Simulation summary

Au₂SbTe [R3̄m] by r2SCAN → shear modulus 21.9 GPa, Young's modulus (Y) 60.7 GPa, Poisson ratio 0.39, theoretical density 11.3 g/cm³, bulk modulus 90.3 GPa, Ranganathan–Ostoja-Starzewski anisotropy index 6.3
Ag2HgSnS4 [Pmn21] by r2SCAN+rVV10 shifted to the HSE06 gap → calculated E_onset − E_g 0.07 eV, direct absorption onset at α = 10 μm⁻¹ 2.48 eV, absorption coefficient at 589 nm from direct transitions 7.8 per μm, η_max of an ideal 0.5 μm thick solar cell (direct transitions only) 29.6 %
Cu₆ZnAl₅ [Immm] by r2SCAN → stiffness coefficient c44 83.5 GPa, stiffness coefficient c55 4.4 GPa, stiffness coefficient c66 82.8 GPa
Ba₃SrZn₂W₂O₁₂ [R3m] by r2SCAN → m*_DOS (electrons) 3.8 m0, effective density of states in the conduction band at 300 K 1.9e+20 cm^-3, energy difference between the first and second conduction bands 0.21 eV, hole effective mass 0.93 m0, hole DOS mass m_dh 9.6 m0, valence band effective density of states N_v at 300 K 7.5e+20 cm^-3
Ba₄Y₂Cu₅FeO₁₄ [Cmmm] by r2SCAN+U → cell volume per atom 13.4 A^3/atom
Nb₁₂Al₃Sn [Pmmm] by r2SCAN → unscreened plasma frequency 3.05 eV, rms electron group velocity at E_F 2.17 ×10⁵ m/s, bulk resistivity × electron mean free path 12.7 ×10⁻¹⁶ Ω m², minimum plasma energy ħω_p 2.94 eV, maximum plasma frequency 3.23 eV, resistivity scaling figure of merit ρλ for the best axis 11.2 ×10⁻¹⁶ Ω m²
V₂Pd₈Pt [C2/m] by r2SCAN → V 3d contribution to N(E_F) in states per eV per V atom 1.33, Pd 4d contribution to N(E_F) in states per eV per Pd atom 0.48, Pt 5d contribution to N(E_F) in states per eV per Pt atom 0.85
Sr₂Ir₃PdAs₄ [P4̄m2] by r2SCAN → average Bader volume of Sr 17.1 Å^3, average Bader volume of Ir 22.0 Å^3, average Bader volume of Pd 18.9 Å^3, average Bader volume of As 18.0 Å^3
C₁₂H₄₀As₂Mn₃N₈S₈ [P1̄] by r2SCAN+rVV10 → calculated band gap E_g 1.12 eV
LaPt₂CuAl [I4̄m2] by r2SCAN → calculated band gap E_g 0.00 eV
FePd3As2 [C2/m] by r2SCAN → mean net atomic charge of Fe from Bader analysis 0.45 e, mean net atomic charge of Pd from Bader analysis -0.06 e, mean net atomic charge of As from Bader analysis -0.13 e
Ba2Mo2N5 [C2/m] by r2SCAN → unscreened intraband plasma energy 1.64 eV, lowest unscreened intraband plasma energy over electric-field directions 0.18 eV, position of the lowest plasmon resonance 0.96 eV, interband absorption onset energy 1.40 eV, width of the transparent window on the high-energy side of the plasmon 0.44 eV, absorptance averaged over the solar spectrum in the opaque limit 71 %
AuAsTeO₆ [P3̄1c] by r2SCAN → calculated band gap E_g 0.00 eV
LiFeV(PO₄)₂F₂ [P1] by r2SCAN+U → m_e* along a 1.4 m0, effective mass of electrons at an angle of 19° to the normal of the ab plane 31 m0
Mg₂IrPd [P4/mmm] by r2SCAN → stiffness coefficient c11 228 GPa, stiffness coefficient c12 62.3 GPa, stiffness coefficient c13 105 GPa, stiffness coefficient c33 185 GPa, stiffness coefficient c44 84.7 GPa, stiffness coefficient c66 51.0 GPa
Ca₅Ge₂N₆ [C2/c] by r2SCAN → average Bader volume of Ca 13.1 Å^3, average Bader volume of Ge 9.4 Å^3, average Bader volume of N 18.5 Å^3
CaIn7 [Fm-3m] by r2SCAN → ε_2^inter(0.5 eV) 146, ε_2^inter(0.75 eV) 114, ε_2^inter(1 eV) 76, ε_2^inter(1.25 eV) 39, ε_2^inter(1.5 eV) 29, ε_2^inter(2 eV) 13
NiPdPt₄ [P4/mmm] by r2SCAN → unscreened intraband plasma energy 6.94 eV, lowest unscreened intraband plasma energy over electric-field directions 6.24 eV, −ε′/ε″ (633 nm) 0.92, absorptance averaged over the solar spectrum in the opaque limit 23 %, light transmittance τ_v of a 10 nm layer 20 %, width of the energy range where the principal components of Re ε differ in sign 0.00 eV
YMnInTe₃ [P2₁/m] by HSE06 → calculated minimum direct band gap 1.58 eV, calculated E_g^SOC 1.10 eV
Zr₃Cu₂In₃ [P6̄2m] by r2SCAN → ε_2^inter(3 eV) 12, ε_2^inter(5 eV) 11
C₁₅H₁₀BF₂NO [P1̄] by r2SCAN+rVV10 → stiffness coefficient c24 0.6 GPa, stiffness coefficient c25 -0.7 GPa, stiffness coefficient c26 -4.0 GPa, stiffness coefficient c34 1.7 GPa, stiffness coefficient c35 -7.6 GPa, stiffness coefficient c36 -0.9 GPa
Fe₂Pd [Fd3̄m] by r2SCAN → average Bader volume of Fe 11.1 Å^3, average Bader volume of Pd 17.0 Å^3
Ta₇Mo [R3̄m] by r2SCAN → reflection dip wavelength λ_dip 560 nm, dip reflectance 45 %
SrS2 [I4/mcm] by r2SCAN → ab-plane hole mass 0.40 m0, m_h* along c 2.5 m0